DFT results

Task: estimate the r2SCAN+rVV10 result for the band of the Hf-O stretch of O bonded to Hf and Si (mixed with the motion of the slab's own bonds; Si-O stretch of O bonded to Hf and Si; one mode per cell) at the reacting site after the step O-H* + Hf(NEtMe)4 → O-Hf(NEtMe)3* + HNEtMe on silicon (100)-(2×1) surface with one OH group and one hydrogen atom per dimer and the groups lined up on one side of the row (cell area 1.2 nm²) (remark: the product may have lower forms).
Answer: harmonic frequency 472 cm-1 and ω<sub>harm</sub> (D in place of H) 474 cm-1

Q: What does r2SCAN+rVV10 give for the band of the umbrella of CH3 bonded to C (mixed with the wag of CH2 bonded to C and O; 3 modes per cell) at the reacting site after the step O-H* + Si(OEt)4 → O-Si(OEt)3* + EtOH on amorphous InGaZnO4 with 6.9 OH per nm² (1.2 nm² cell) (remark: such values missed their lab check in r2SCAN+rVV10; one small patch, and a learned potential made the glass; the product may have lower forms)?
A: The intensity-weighted mean harmonic frequency is 1394 cm-1 and the ω<sub>harm</sub> (D in place of H) is 1145 cm-1.

Task: estimate the r2SCAN+rVV10 result for the band of the symmetric C-H stretch of CH3 bonded to C (mixed with the antisymmetric C-H stretch of CH3 bonded to N; one mode per cell) at the reacting site after the step O-H* + (O)2Hf(NEtMe)2* → (O)3Hf(NEtMe)* + HNEtMe (earlier: Hf(NEtMe)4 binds at O-H and loses NEtMe as HNEtMe, then the grafted group loses NEtMe as HNEtMe to another O-H) on a-SiO<sub>2</sub> surface at a coverage of 4.1 OH/nm² (cell area 1.5 nm²) (remark: such values missed their lab check in r2SCAN+rVV10; one small patch, and a learned potential made the glass; the product may have lower forms).
Answer: harmonic frequency 3023 cm-1, Morse-corrected vibrational frequency 2894 cm-1 and ω<sub>harm</sub> (D in place of H) 2173 cm-1